formula & symmetry & case & functional & remark & mean electron mass [m_e] \\
\hline
ordered W₀.₂₅Mo₀.₇₅S₂ & #8 & freestanding sheet, layer number N = 1 & PBE & - & 0.40 \\
ordered Mg₀.₅Zn₀.₅Se & #156 & - & AM05 & - & 0.13 \\
gallium indium oxide GaInO₃ & #161 & - & PBE & - & 0.16 \\
ordered SnS₀.₅Se₁.₅ & #6 & freestanding sheet, number of layers: 2 & PBE+D3(BJ) & doubtful & 0.33 \\